Simulation summary

1. the gas-phase dissociative ionization e⁻ + Mo(iPrCp)2H → Mo(iPrCp)H + iPrCp⁺ (rearranged) + 2 e⁻: r2SCAN-D4//ωB97X-D3(BJ) (remark: not checked against measurements; a ground state's spin is unsure) thermodynamic threshold (T = 0 K) 11.85 eV
2. Bi_4/ML-WSe2 (ML = monolayer), most stable structure located, not reacted with the substrate: GGA-PBEsol (remark: the same calculation in r2SCAN+rVV10 missed its lab check) Eb/n relative to isolated adatoms (positive = attractive) 2.22 eV, adatom detachment energy (one atom, final state an isolated adatom) 3.68 eV, Eb = (E_slab + n E_atom − E_cluster/slab)/n 2.48 eV, splitting energy into 2-atom + 2-atom adsorbed clusters 3.37 eV
3. H interstitial defect in a low-density amorphous InGaZnO4 network (5.24 g cm⁻³), realization no. 5 of the 168-atom cell: HISS + transition-state theory with r2SCAN prefactors (remark: a learned potential made the glass; the activation energy is too high, to judge by measurements) log10 of the defect diffusion coefficient in cm²/s for charge state +1 at 100 °C -19.0, log10 of the defect diffusion coefficient in cm²/s for charge state +1 at 200 °C -15.0, log10 of the defect diffusion coefficient in cm²/s for charge state +1 at 300 °C -12.6, log10 of the defect diffusion coefficient in cm²/s for charge state +1 at 400 °C -10.9
4. gaseous FeCpH(CO), name: carbonyl(cyclopentadienyl)hydridoiron: ωB97X-D3(BJ) shortest center-to-ligand Fe-C distance 1.800 angstrom, largest Fe–C separation between centre and ligand 2.219 angstrom, centre-to-ligand Fe–H distance 1.536 angstrom, ∠C–Fe–Cp 137 deg, C–Fe–H valence angle 91 deg, angle at Fe between the Cp ring center and H 131 deg
5. (001) face of bare monoclinic HfO2, ordered monolayer of the amine C4H11N (R-NH2 → RNH2*, R = butyl), 2-molecule cell, 2.53 molecules/nm²: rev-vdW-DF2 (remark: this kind of calculation missed its lab check; such changes were mostly too negative; includes a rearrangement of the surface) change in work function after coating, taken as the vacuum-level step with band bending neglected -1.88 eV
6. 4H-silicon carbide (P6_3mc), C-vacancy pair (C_Si–V_Si), 4H polytype, charge -1, Cs symmetry, local vibrational mode: the 3rd highest of 3, mostly of atoms other than the defect's C, in a phonon gap: r²SCAN (remark: its lab check passed, but had no case like this; the ground state's spin is unsure) harmonic frequency ω 646 cm-1, harmonic LVM frequency (defect carbon as ¹³C instead of ¹²C) 646 cm-1
7. initially bare Si0.5Ge0.5(100), with buckled dimers (p(2×2)), after adsorbing 4.9 HF per nm², lateral cell area of 1.23 nm²: r2SCAN+rVV10 (remark: a rebuilt layer, which a real surface needn't reach; one random arrangement of the alloy) mean Bader charge before modification of surface Ge bonded to 1 H of the added atoms -0.01 e, post-modification mean Bader charge of surface Ge bound to 1 added H 0.21 e, mean length of the intact back bonds to Ge, Si before the modification (surface Ge bonded to 1 H of the added atoms) 2.481 Å, mean length of the intact back bonds to Ge, Si after the modification (surface Ge bonded to 1 H of the added atoms) 2.434 Å
8. isolated neutral Nb–Os atom pair, lowest-lying state found, measured from the free-atom dissociation limit: scalar-relativistic ωB97M-V (remark: not checked against measurements; lacks spin-orbit coupling, which matters here) interatomic potential at 1.8 Å -2.424 eV, interatomic potential at 2 Å -3.600 eV
9. Ru(0001)-supported Au3 cluster, most favorable stacked or standing-up configuration: r2SCAN+rVV10 shortest intracluster Au–Au distance 2.62 angstrom, shortest distance to a surface Ru atom 2.65 angstrom, Σq_Bader over the cluster atoms -0.54 e, net Hirshfeld spin moment of the cluster 0.0 Bohr magnetons, cluster/support interaction energy with the isolated cluster kept at its adsorbed geometry (positive for attraction) 6.46 eV
10. Mn(CO)5Cl crystal, Pnma molecular crystal, 4 f.u. per primitive cell: PBE0-D4//rev-vdW-DF2 (remark: the same calculation in rev-vdW-DF2 missed its lab check on differences between like compounds) sublimation energy at 0 K without ZPE 87.9 kJ/mol, sublimation enthalpy ΔH_sub at 298 K 82.9 kJ/mol, D4 London dispersion contribution to the sublimation energy (no vibrations) 79.2 kJ/mol
11. gas-phase reaction Ru(PF3)3 → Ru(PF3)2 + PF3: CCSD(T)//PBE0-D3(BJ) (remark: a ground state's spin is unsure) bond strength as the dissociation enthalpy at T = 298 K 153.7 kJ/mol
12. yttrium aluminum nitride YAl3N4 (Cm), Ru on the Y site (Ru_Y), chemically ordered alloy, growth conditions giving the lowest formation energy, Δμ(Ru) = 0 eV, Δμ(Y) = -2.89 eV with respect to elemental Ru and Y: r2SCAN with HSE06 band edges (remark: the host itself is unstable; the chemical potentials are unsure; an unsure finite-size correction; not checked against measurements) E_f(q = +3, EF = E_VBM) -2.24 eV, E_f(q = -3, EF = E_VBM) 12.47 eV
13. alpha-titanium (P6_3/mmc), O interstitial migration, path: the lowest for long-range travel: r²SCAN migration energy barrier 2.25 eV
14. Sn on In's site with added H near the interface of amorphous HfO2 on amorphous In2O3, 0.3 Å into the amorphous In2O3 from interface 1: HISS (remark: one site in one model; a metastable level in HSE06; the glass itself may hold the carrier; the same calculation in HSE06 missed its lab check) thermodynamic transition level ε(+1/0) relative to the valence band maximum of amorphous In2O3 2.70 eV
15. HCO_ads → CH_ads + O_ads on silicon-terminated Mo3Si(110): rev-vdW-DF2 C–O distance in the transition state, breaking bond 1.79 angstrom, imaginary frequency of the transition state (magnitude, rigid slab) 511 cm-1, net Bader charge on the adsorbate in the activated complex -1.80 e, ZPE correction to Ea,fwd -0.04 eV
16. breakdown of Mo(CO)5 already adsorbed on molybdenum (111) into Mo(CO)4* and CO*: harmonic transition-state theory on rev-vdW-DF2 (remark: this method missed its lab check on barriers) log10(kf/s⁻¹) at 200 °C 11.1, log10(kf/s⁻¹) at 300 °C 11.4, log10(kf/s⁻¹) at 400 °C 11.6, log10 of the site-normalized backward rate constant in s⁻¹ at unit coverages, 300 °C 2.7
17. HZO (HfZrO4) (Pc), Si on the Hf site (Si_Hf), polar orthorhombic phase, Hf and Zr in alternate (001) planes, charge +1, spin 1/2, about C1 symmetry, nucleus: O with 1 Si at 1.62 Å, 1 Zr at 2.33 Å and 1 Hf at 2.35 Å, 2.95 Å from the atom with the most spin: HSE ¹⁷O principal hyperfine coupling constant (smallest in magnitude) -0.72 MHz, principal component of A(¹⁷O) with the second-largest magnitude -0.76 MHz, ¹⁷O A-tensor eigenvalue of largest magnitude -8.09 MHz, core spin-polarisation contribution to A_iso(¹⁷O) 1.80 MHz
18. iodine loss from adsorbed SiI2CH2CHCH2 (SiI2CH2CHCH2* → SiICH2CHCH2* + I*) on the Ni/Si-terminated NiSi(010) slab with bulk axes b < a < c: harmonic transition-state theory on rev-vdW-DF2 (remark: this method missed its lab check on barriers) log10(kf/s⁻¹) at 200 °C 10.3, log10(kf/s⁻¹) at 300 °C 10.7, log10(kf/s⁻¹) at 400 °C 10.9, log10 of the site-normalized backward rate constant in s⁻¹ at unit coverages, 300 °C 7.4
19. hydroxylated wurtzite ZnO(10-10) slab bearing 3.0 terminal OH groups, 3.0 bridging OH groups and 3.0 H2O molecules per square nanometer, band of the wag of OH2 bonded to Zn (mixed with the rock of OH2 bonded to Zn; 4 modes per cell), lateral cell size 1.3 nm²: rev-vdW-DF2 (remark: not checked against measurements) IR intensity per cell with the field normal to the surface 240 km/mol
20. Σ11 (77-1)/(-5-57)[1-10] asymmetric tilt grain boundary in rock-salt MgO: r²SCAN radius of the largest interstitial hole, to the nearest nucleus 2.21 angstrom
21. isolated neutral Zr–Tl atom pair, lowest-lying state found, measured from the free-atom dissociation limit: scalar-relativistic PBE0 (remark: not checked against measurements; lacks spin-orbit coupling, which matters here) interatomic potential at 1.1 Å 180.1 eV, interatomic potential at 1.2 Å 119.1 eV, interatomic potential at 1.3 Å 80.04 eV, interatomic potential at 1.4 Å 54.29 eV, interatomic potential at 1.5 Å 37.06 eV, interatomic potential at 1.6 Å 25.31 eV
22. cubic diamond (carbon), substitutional N (N_C), charge -1, atom: C with 1 N at 1.44 Å and 3 C at 1.52 to 1.56 Å, 1.4 Å from the defect: r2SCAN ΔSCF (remark: such values missed their lab check) EB(C 1s) − EB(C 1s, perfect crystal) 0.06 eV, C 1s BE shift due to initial-state effects, relative to the perfect lattice 0.02 eV, screening contribution to the C 1s binding-energy shift with respect to the pristine crystal 0.04 eV
23. fluorinated bixbyite In2O3(111) at a bridging F coverage of 3.4 nm⁻², etch step *InF + *O + HF(g) + H2O(g) → *InF-F + *O-H + H2O(g) (HF splitting its H-F bond over InF and O, with H2O as the proton's relay), at a site with one In that starts bonded to O at 2.15, O at 2.16, O at 2.20, O at 2.25, O at 2.27 and F at 2.28 Å, 1.78 nm² cell: rev-vdW-DF2//r2SCAN+rVV10 (remark: not checked against measurements; other bonds change too; the path is probably at a poor site; the product isn't quite the equation's) E(separated products) − E(separated reactants) -0.91 eV, E(adsorbed products) − E(separated reactants) -1.40 eV, E_des of the gaseous product 0.49 eV
24. CH3* dissociation into CH2* + H* on ScSi(010) (Sc/Si termination, c < a < b setting): harmonic transition-state theory on RPBE//rev-vdW-DF2 (remark: the program warned about an electronic state) log10(kf/s⁻¹) at 200 °C -3.9, log10(kf/s⁻¹) at 300 °C -1.0, log10(kf/s⁻¹) at 400 °C 1.0, log10 of the site-normalized backward rate constant in s⁻¹ at unit coverages, 300 °C 5.0
25. free-standing HfO2 slab (parent phase: monoclinic P21/c, orientation: (001), cation layers: 6), 2×1 cell, bare, doped with 2 Gd for Hf and 1 O vacancy per 53 Å² cell, dopants in the second cation layer: r2SCAN+rVV10 (remark: this method missed its lab check; includes a move of the O vacancy to the surface; the doped film is only metastable with the dopants in the middle) segregation energy relative to the film center (negative if favorable) -0.444 eV per Gd
26. gas-phase reaction SnH3 → SnH2 + H: a collision-limit estimate on CCSD(T)//PBE0-D3(BJ) (remark: not checked against measurements) log₁₀ of the upper-bound high-pressure-limit rate coefficient in s⁻¹ at 200 °C -5.9, log₁₀ of the upper-bound high-pressure-limit rate coefficient in s⁻¹ at 300 °C -2.1, log₁₀ of the upper-bound high-pressure-limit rate coefficient in s⁻¹ at 400 °C 0.6
27. gas-phase dissociative electron attachment e⁻ + α-terpinene → C10H15 (SMILES C[C](C)C1=CC=C(C)CC1) + H⁻, parent molecule: 1-isopropyl-4-methyl-1,3-cyclohexadiene: r2SCAN-D4//ωB97X-D3(BJ) (remark: not checked against measurements) thermodynamic threshold (T = 0 K) 2.26 eV
28. Si(100)-(2×1), with one Cl on each dimer atom, etch step (*Si)2(*SiCl)Si• + COF2(g) → (*Si)2(*SiCl)SiF + COF(g) (the dangling bond taking F from COF2), 1.18 nm² cell: HSE06-D3(BJ)//r2SCAN+rVV10 (remark: this method missed its lab check on barriers; semilocal DFT tends to lower or remove radicals' barriers) transition-state energy relative to the separated reactants 1.21 eV, reverse activation energy relative to the adsorbed products 1.65 eV
29. amorphous indium gallium zinc oxide with an atomic ratio of In:Ga:Zn = 4:1:1, O atom (bonded to 2 In and 1 Ga; 3.55 Å from the defect) at an O vacancy holding two H (charge +2; as one H on metal and a hydroxyl; the missing O was bonded to 4 In; nearest metals In at 2.1 Å, In at 2.2 Å, In at 2.3 Å, In at 2.7 Å and In at 3.6 Å): r²SCAN (remark: such values missed their lab check; a learned potential made the glass; includes a lasting rearrangement of the glass) ¹⁷O C_Q 5.58 MHz, EFG tensor asymmetry 0.24
30. SiH4 adsorbed on the Ni (111) facet: rev-vdW-DF2 (remark: this method missed its lab check; some starts fell apart, so it may be short-lived) adsorption energy ΔE_ads (exothermic negative) -1.83 eV
31. amorphous SiO2 with 4.1 OH/nm², reaction O-H* + Hf(MeCp)2Me2 → O-Hf(MeCp)2Me* + CH4 (Hf(MeCp)2Me2 = dimethylbis(methylcyclopentadienyl)hafnium) at a full inhibitor layer of bis(dimethylamino)dimethylsilane (bound by SiMe2(NMe2)2 + H* → SiC4H12N* + C2H7N; 2.1 per nm²), 1.45 nm² slab cell, gas phase at 10 Pa: transition-state theory on rev-vdW-DF2//r2SCAN+rVV10 (remark: not checked against measurements; one patch of a glass that a learned potential made; the slab has a lower form; with estimated vibrations) log10 of the net rate per site in s⁻¹ at 150 °C, for this reaction in the absence of competing ones -14.5, log10 of the net rate per site in s⁻¹ at 250 °C, for this reaction in the absence of competing ones -12.3, log10 of the net rate per site in s⁻¹ at 350 °C, for this reaction in the absence of competing ones -10.8
32. the gas-phase silylation B(CH3)3 + SiH4 → CH3B(CH3)SiH3 + CH4: r2SCAN-D4//ωB97X-D3(BJ) (remark: not checked against measurements) enthalpy of reaction at 298 K 23.7 kJ/mol